Computed values

| crystal | system | functional | remark | result |
|---|---|---|---|---|
| reaction Ni(CH2CHCH2)(Cp)* → Ni(cyclo[CCHCHCHCH])(CH2CHCH2)* + H* on Ni-terminated δ-Ni2Si(100) (axes b < a < c) precovered with 3.8 Cl per nm² | in-plane cell area 1.05 nm² | optB88-vdW//rev-vdW-DF2 | the same calculation in rev-vdW-DF2 missed its lab check on clean surfaces' barriers; the layer rearranges into a higher form than its reference, and a lower one may exist | Ea from the adsorbed reactant 1.36 eV; Ea,app (from the gas-phase reactant) -0.94 eV |
| the reaction Si(CH3)3(N(C(CH3)(NCH3))(CH3))* → Me-amd* + Si(CH3)3* on Ni(111) | Me-amd: N,N'-dimethylacetamidinate | r2SCAN+rVV10//rev-vdW-DF2 | the same calculation in rev-vdW-DF2 missed its lab check | Ea from the adsorbed reactant 1.03 eV; Ea,app (from the gas-phase reactant) -0.84 eV |
| elementary step Rh(CH2CHCH2)(CO)2* → Rh(CH2CHCH2)(CO)* + CO* on Rh(111) in the presence of 7.9 preadsorbed CO per nm² | in-plane cell area 1.01 nm² | RPBE//rev-vdW-DF2 | the reactant is unbound in this method, so this means little | Ea from the adsorbed reactant 0.45 eV |
| dissociation step Al(N(CH3)2)3F(ad) → Al(N(CH3)2)3(ad) + F(ad) on the Al/Ru-terminated RuAl(110) slab | - | optB88-vdW//rev-vdW-DF2 | the same calculation in rev-vdW-DF2 missed its lab check; a much lower path may exist | Ea from the adsorbed reactant 1.16 eV |
| elementary step Ru(CO)5* → Ru(CO)4* + CO* on Ru(0001) in the presence of 7.5 preadsorbed CO per nm² | in-plane cell area 1.59 nm² | r2SCAN+rVV10//rev-vdW-DF2 | the same calculation in rev-vdW-DF2 missed its lab check on clean surfaces' barriers; a ligand is bound by another atom than usual; an adsorbed state may be short-lived; the saddle has no imaginary mode on a rigid slab | Ea from the adsorbed reactant 0.62 eV |
| dissociation of adsorbed SiHF into adsorbed SiF and H on Ir(100) | - | optB88-vdW//rev-vdW-DF2 | the same calculation in rev-vdW-DF2 missed its lab check; the saddle is mainly another motion than the bond's breaking | Ea from the adsorbed reactant 0.05 eV |
| reaction Al(CH3CH(CH2)CH3)3Cl* → Al(CH3CH(CH2)CH3)3* + Cl* on Al/Cu-terminated θ-CuAl2(101) | - | optB88-vdW//rev-vdW-DF2 | the same calculation in rev-vdW-DF2 missed its lab check | Ea from the adsorbed reactant 0.55 eV |
| reaction [CH3][N]1[SiH]2[N]([CH3])[C]12[CH3]* → [CH3][N]1[Si]2[N]([CH3])[C]12[CH3]* + H* on Co(0001) | - | r2SCAN+rVV10//rev-vdW-DF2 | the same calculation in rev-vdW-DF2 missed its lab check; it probably has a faster way to split | Ea from the adsorbed reactant 0.04 eV; Ea,app (from the gas-phase reactant) -3.67 eV |
| reaction Ni(EtCp)2* → Ni(cyclo[C(CHCH3)CHCHCHCH])(EtCp)* + H* on Ni/Si-terminated NiSi(111) precovered with 7.8 Ni per nm² | in-plane cell area 1.54 nm² | rev-vdW-DF2 | this method missed its lab check on clean surfaces' barriers; an adsorbate's ring lies on the surface, and has nearly left its metal | Ea from the adsorbed reactant 0.87 eV |
| reaction TiI4* → TiI3* + I* on Al-terminated γ-TiAl(110) precovered with 8.8 CH3 per nm² | in-plane cell area 1.37 nm² | optB88-vdW//rev-vdW-DF2 | the same calculation in rev-vdW-DF2 missed its lab check on clean surfaces' barriers; the surface itself rearranges; the layer rearranges into a lower form than its reference; the layer has a lower arrangement that the search missed; counts from the reactant's rearranged layer; the search may have missed a lower arrangement of the layer; may include a further rebuilding of the surface; the layer is metastable; DFT didn't follow the whole path | Ea from the adsorbed reactant 0.51 eV |
| loss of Cl from SiCl4* giving SiCl3* + Cl* on Si-terminated MnP-type RhSi(011), axes b < a < c, pre-dosed with 12.6 Si per nm² | in-plane cell area 1.58 nm² | optB88-vdW//rev-vdW-DF2 | the same calculation in rev-vdW-DF2 missed its lab check on clean surfaces' barriers; the search may have missed a lower arrangement of the layer; the saddle is mainly another motion than the bond's breaking | Ea from the adsorbed reactant 0.50 eV; Ea,app (from the gas-phase reactant) -0.07 eV |
| the reaction Al(CH3CH(CH2)CH3)(iPr-amd)* → Al(CH3CH(CH2)CH3)* + iPr-amd* on Al-terminated NiAl(100) | iPr-amd: N,N'-diisopropylacetamidinate | rev-vdW-DF2 | this method missed its lab check; DFT didn't follow the whole path | Ea from the adsorbed reactant 0.94 eV |